Simulation summary

1. Fe$_7$Pt$_3$Ni$_2$ (space group P2/m, No. 10): HSE (remark: doubtful: the cells may be in different spin or electronic states, so their differences needn't come from the stated change) DOS near E$_F$ (about ±0.4 eV) 0.357 states/eV per atom, spin polarization near the Fermi level -56.56 %, highest spin magnetic moment among all atomic sites 3.291 μ_B
2. ScCu4Ga3O8 (space group P2/m), Al substituting for Ga (site 3 of 3), 1 in 6: HSEsol theoretical maximum gap around the Fermi energy 2.664 eV, theoretical energy separation between the highest filled and lowest empty states 2.664 eV
3. K$_2$CuNbSe$_4$ (space group Fddd, No. 70), (0 1 0)-oriented surface, 10.0 Å film: HSE VBM depth below vacuum 5.2 eV
4. CaLaS$_2$ (space group P4/mmm, No. 123), (1 1 0)-oriented surface, 17.2 Å film: r²SCAN DOS near E$_F$ (about ±0.2 eV) 0.307 states/eV per atom
5. Mg$_2$GeSiN$_4$ (space group Pmn2$_1$, No. 31): r2SCAN+D3(BJ)-ATM theoretical band gap 3.1 eV
6. HgZn$_4$Te$_5$ (space group Imm2, No. 44), (1 0 0)-oriented surface, 6.5 Å film: HSE electron affinity 3.4 eV
7. Sc2PdCu (space group P4/mmm), (110) surface, 4.6 Å film: r2SCAN+SOC DOS near E$_F$ (about ±0.2 eV) 0.826 states/eV per atom
8. CoPd$_6$Zn (space group P4/mmm, No. 123), neutral Zn vacancy (V$_\text{Zn}$), 32-atom cell: HSE highest spin magnetic moment among all atomic sites 2.615 μ_B
9. Hf$_3$ZrN$_3$ (space group R3m, No. 160), (11$\bar{2}$0)-oriented surface, 4.8 Å film: HSE12s (remark: doubtful: the average over energy may be far from the value at the Fermi level itself, and can even change the other way) DOS near E$_F$ (about ±0.2 eV) 0.475 states/eV per atom
10. TiSn$_2$S$_6$, substitutional vanadium impurity at the Sn site in a sheet, 12.5% V: GGA-PBEsol work function Φ 6.1 eV
11. IrNiGe$_2$Si$_2$ (space group R$\bar{3}$m, No. 166), substitutional Al impurity at the Ge site (Al$_\text{Ge}$), 1 in 8: SevenNet-0 (machine-learned potential) ΔE$_{sub}$ -0.9 eV
12. Fe7Al (space group I4/mmm), Zn substituting for Al, 1 in 4: GGA-PBEsol cell parameter a 3.959 Å, cell length c 11.33 Å, average bond length at the dopant site (8 nearest neighbors) 2.459 Å, relative change in volume per atom 0.368 %
13. RbKSe5 (space group Cm), neutral H interstitial, 28-atom cell, from the pure elements: vdW-DF-cx (remark: doubtful: it includes the strain energy of another functional's geometry) E$_{form}$ 0.7 eV
14. Au4AgCu2 (space group Pbam), neutral Au vacancy (11-fold site), 28-atom cell: r²SCAN average outward relaxation of the first-neighbor shell around the defect -0.192 Å, max. displacement of host atoms 0.807 Å
15. Hf$_3$WAl$_8$ (space group Cm, No. 8), neutral Hf vacancy (V$_\text{Hf}$) (next to 12 Al and 4 Hf), 36-atom cell, from the pure elements: GGA-PBEsol E$_{form}$ 3.2 eV
16. Ti$_2$NbPd (space group P4/mmm, No. 123): PET-OMat-S (machine-learned potential) minimum optical phonon frequency ω$_{min}$ at the Γ point (imaginary modes negative) 119.8 cm-1